Computed values

We ran DFT-r2SCAN on Cu2HN (space group R3m) and found that its density of states within about 0.2 eV of the Fermi level is 0.131 states/eV per atom.
When a two-dimensional structure of HfZrNb₂Se₈ is calculated with DFT (LDA), the density of states within about 0.2 eV of the Fermi level is 0.443 states/eV per atom.
We ran DFT-PBEsol on ZnReS₄ (space group P2/m) (at 3 GPa) and found that its density of states within about 0.2 eV of the Fermi level is 0.454 states/eV per atom.
When Hf4CN3 (space group Cmmm) (+1.5% uniaxial strain along [100]) is calculated with DFT-PBEsol, the density of states within about 0.2 eV of the Fermi level is 0.247 states/eV per atom, the energy relative to the unstrained cell is 3.479 meV/atom and the uniaxial stress, positive in tension is 6.409 GPa.
We ran WC on Y₄PS₃ (space group Pm-3m) and found that its density of states within about 0.2 eV of the Fermi level is 0.366 states/eV per atom.
When a two-dimensional structure of TiSe₂ is calculated with DFT-r2SCAN, the density of states within about 0.2 eV of the Fermi level is 0.176 states/eV per atom.
We ran rev-vdW-DF2 on NbSeTe (space group P6₃mc) and found that its density of states within about 0.2 eV of the Fermi level is 1.018 states/eV per atom, its shear modulus (Hill average) is 20.40 GPa, its Young's modulus (Hill average) is 52.43 GPa, its elastic constant C11 is 118.1 GPa, its elastic constant C12 is 38.68 GPa and its elastic constant C13 is 8.17 GPa.
We ran DFT-PBE on MnCoPd₃Ni₃ (space group P4mm) and found that its density of states within about 0.2 eV of the Fermi level is 1.095 states/eV per atom, its spin polarisation near the Fermi level is -64.79 % and its largest spin moment on one atom is 3.585 μB.
When ordered AgI₀.₅Br₀.₅ (space group P4/mmm) is calculated with PBE+D3 (remark: doubtful), the density of states within about 0.2 eV of the Fermi level is 0.051 states/eV per atom.
When a sheet of Zr2SSe2Te is calculated with WC (remark: doubtful), the density of states within about 0.2 eV of the Fermi level is 0.107 states/eV per atom.
We ran DFT (LDA) on NbP (space group P6₃/mmc) (started as NiAs type) and found that its density of states within about 0.2 eV of the Fermi level is 0.401 states/eV per atom and its energy relative to the I41md structure is 54.23 meV/atom.
When Rh₂CdSn (space group Fm-3m) is calculated with WC, the density of states within about 0.2 eV of the Fermi level is 0.614 states/eV per atom and the mean Fermi velocity is 3.791 10⁵ m/s.
When RuFe (space group Cmmm) (at 16 GPa) is calculated with DFT-PBEsol, the density of states within about 0.2 eV of the Fermi level is 1.260 states/eV per atom, the mean Fermi velocity is 3.815 10⁵ m/s, the spin polarisation near the Fermi level is -2.24 % and the largest spin moment on one atom is 2.562 μB.
We ran AM05 on CoPtAgAl (space group F-43m) (on the lattice of RuPtAgAl) and found that its density of states within about 0.2 eV of the Fermi level is 0.992 states/eV per atom, its mean Fermi velocity is 2.985 10⁵ m/s, its spin polarisation near the Fermi level is -51.21 % and its largest spin moment on one atom is 0.969 μB.
When a sheet of HfTiSe4 (+4% uniaxial strain along a shortest lattice vector) is calculated with DFT-PBE (remark: doubtful), the density of states within about 0.2 eV of the Fermi level is 0.099 states/eV per atom.
We ran DFT-PBEsol on Hf2Ti2VSi3 (space group Pm) (+1.5% biaxial strain in the (010) plane) and found that its density of states within about 0.2 eV of the Fermi level is 0.680 states/eV per atom, its spin polarisation near the Fermi level is 1.69 % and its largest spin moment on one atom is 0.588 μB.
We ran PBE+D3(BJ) on AlInP2 (space group P-3m1) and found that its density of states within about 0.2 eV of the Fermi level is 0.403 states/eV per atom.
We ran AM05 on Al (space group Fm-3m) (at 3 GPa) and found that its density of states within about 0.2 eV of the Fermi level is 0.369 states/eV per atom and its mean Fermi velocity is 14.72 10⁵ m/s.
We ran DFT-PBEsol on NiAs-type ScTe (+3% biaxial strain in the (0001) plane, other dimensions held) and found that its density of states within about 0.2 eV of the Fermi level is 0.806 states/eV per atom, its energy relative to the unstrained cell is 17.81 meV/atom and its mean in-plane stress, positive in tension is 3.577 GPa.
We ran DFT (LDA) on HfCrAlC (space group P6₃mc) (on the lattice of TiCrAlC) and found that its density of states within about 0.2 eV of the Fermi level is 0.618 states/eV per atom and its largest spin moment on one atom is 0.001 μB.
We ran revTPSS on PbSi₃CGe₃ (space group Pmm2) and found that its density of states within about 0.2 eV of the Fermi level is 0.209 states/eV per atom.
When HAsTe₃ (space group R-3) (at 2 GPa) is calculated with vdW-DF, the density of states within about 0.2 eV of the Fermi level is 0.550 states/eV per atom.
When ZrTaSi₂ (space group Pmm2) (on the lattice of TiTaSi2) is calculated with DFT-PBEsol, the density of states within about 0.2 eV of the Fermi level is 0.495 states/eV per atom and the mean Fermi velocity is 5.775 10⁵ m/s.
We ran DFT-PBE on Cu6AlGe (space group Pmm2) (+2% biaxial strain in the (100) plane) and found that its density of states within about 0.2 eV of the Fermi level is 0.283 states/eV per atom.